Simulation summary

We ran r2SCAN meta-GGA on W at the Bi position in Sc₅Bi₃S (#193) (16.7% W doping) and found that its average DOS within approximately ±0.4 eV of the Fermi level is 0.580 states/eV per atom.